Calculated properties

GFN1-xTB (tight binding) gives BN (F-43m) ([110]–[001] shear strain: +3%) a lowest optical phonon at the zone centre (negative if imaginary) of 972.8 cm⁻¹.
DFT-PBEsol gives Ti4BN3 (Pm-3m) a lowest optical phonon at the zone centre (negative if imaginary) of 274.1 cm⁻¹.
DFT (LDA) predicts that chalcopyrite ZnSnN2 (under 5 GPa) has a lowest optical phonon at the zone centre (negative if imaginary) of 135.6 cm⁻¹.
DFT-r2SCAN gives Mg2Zn3CdS2Se4 (P1) a lowest optical phonon at the zone centre (negative if imaginary) of 52.93 cm⁻¹.
DFT-PBEsol predicts that KAgPCl6 (C2) has a lowest optical phonon at the zone centre (negative if imaginary) of 12.66 cm⁻¹.
DFT-HSE06 predicts that MgHfIrZn (F-43m) has a lowest optical phonon at the zone centre (negative if imaginary) of 98.50 cm⁻¹.
PET-OMat-S (machine-learned potential) predicts that B19 WIr (Pmma) (+1.5% (100) biaxial strain) has a lowest optical phonon at the zone centre (negative if imaginary) of 83.14 cm⁻¹.
DFT-PBEsol gives TaPt (P4/nmm) (-3% (100) biaxial strain) a lowest optical phonon at the zone centre (negative if imaginary) of 112.7 cm⁻¹.
DFT-r2SCAN predicts that NiAl5 (P-3m1) has a lowest optical phonon at the zone centre (negative if imaginary) of 87.50 cm⁻¹.
MACE-MPA-0 (machine-learned potential) predicts that RuWO4 (I41md) has a lowest optical phonon at the zone centre (negative if imaginary) of 109.0 cm⁻¹.
rVV10 gives Hf2ZrSe2Te4 (P3m1) (uniaxial strain ε = +1.6% along [11-20]) a lowest optical phonon at the zone centre (negative if imaginary) of 17.10 cm⁻¹.
DFT-HSE06 gives CoNiZn2 (P4/mmm) a lowest optical phonon at the zone centre (negative if imaginary) of 107.3 cm⁻¹.
DFT-PBEsol predicts that HfCu2 (P6/mmm) ((0001) biaxial strain, ε∥ = +2.25%, ε⊥ = 0) has a lowest optical phonon at the zone centre (negative if imaginary) of 113.9 cm⁻¹.
DFT-PBEsol predicts that Sr6AlFeO2 (Fm-3m) (uniaxial strain ε = -0.5% along [111]) has a lowest optical phonon at the zone centre (negative if imaginary) of -36.48 cm⁻¹.
DFT-r2SCAN predicts that GaB4As3PSb (P1) has a lowest optical phonon at the zone centre (negative if imaginary) of 150.2 cm⁻¹, a mean electronic relative permittivity of 10.53 and a long-wavelength refractive index (mean over directions) of 3.245.
rVV10 predicts that TlClBr2 (P1) has a lowest optical phonon at the zone centre (negative if imaginary) of 31.99 cm⁻¹.
r²SCAN+D3(BJ) gives Ge3SeS5 (P3m1) (in the unit cell of Pt3SeS5) a lowest optical phonon at the zone centre (negative if imaginary) of 41.81 cm⁻¹.
DFT-PBEsol predicts that Ti2Ir3Ga (P4/mmm) has a lowest optical phonon at the zone centre (negative if imaginary) of 85.53 cm⁻¹.
DFT-HSE06 predicts that HfZr2Ni (P4/mmm) (on the lattice of HfZr2Pd) has a lowest optical phonon at the zone centre (negative if imaginary) of 82.98 cm⁻¹.
DFT-PBEsol predicts that ordered Mg0.8Zn0.2O (R-3m) (-1.6% (0001) biaxial strain) has a lowest optical phonon at the zone centre (negative if imaginary) of 112.8 cm⁻¹, a mean lattice thermal conductivity at 300 K of 16.47 W/(m K), a lattice thermal conductivity across the c axis at 300 K of 20.40 W/(m K), a lattice thermal conductivity along the c axis at 300 K of 8.605 W/(m K) and a mean lattice thermal conductivity at 300 K with a single isotope of each element of 17.53 W/(m K).
r²SCAN+D3(BJ) gives W3S5Te (Cm) a lowest optical phonon at the zone centre (negative if imaginary) of 116.3 cm⁻¹.
DFT-HSE06 predicts that AlB2-type MgB2 (P6/mmm) (+1.5% shear strain between [1-100] and [11-20]) has a lowest optical phonon at the zone centre (negative if imaginary) of 334.0 cm⁻¹.
DFT-PBEsol predicts that MgZrIrTl (F-43m) has a lowest optical phonon at the zone centre (negative if imaginary) of 117.7 cm⁻¹ and a birefringence (extraordinary less ordinary index) of 0.000.
DFT-PBEsol gives pyrochlore Lu2V2O7 (under 9 GPa) a lowest optical phonon at the zone centre (negative if imaginary) of -314.3 cm⁻¹.
DFT-PBEsol predicts that Tl2Ga2S2TeSe (Pm) has a lowest optical phonon at the zone centre (negative if imaginary) of 34.70 cm⁻¹.
DFT-r2SCAN gives Sc2ZnIn (P4/mmm) ([100]–[001] shear strain: +2.25%) a lowest optical phonon at the zone centre (negative if imaginary) of 111.8 cm⁻¹.
PET-OMAD-S (machine-learned potential) gives LaRhP (P-6m2) a lowest optical phonon at the zone centre (negative if imaginary) of 94.62 cm⁻¹.
BEEF-vdW gives ScAgAu (I4mm) a lowest optical phonon at the zone centre (negative if imaginary) of 103.4 cm⁻¹.
PET-MAD-S 1.6 (machine-learned potential) gives Hg2Ge2P3Bi (C2) a lowest optical phonon at the zone centre (negative if imaginary) of 30.30 cm⁻¹.
DFT-r2SCAN predicts that CV2 (P-3m1) (uniaxial strain ε = +1.2% along [11-20]) has a lowest optical phonon at the zone centre (negative if imaginary) of 227.4 cm⁻¹.
DFT-PBEsol predicts that IrPt3Si8 (Pm-3m) has a lowest optical phonon at the zone centre (negative if imaginary) of 103.8 cm⁻¹.
DFT-PBEsol gives Cu2ZnTiS2Se2 (Fmm2) a lowest optical phonon at the zone centre (negative if imaginary) of 56.39 cm⁻¹.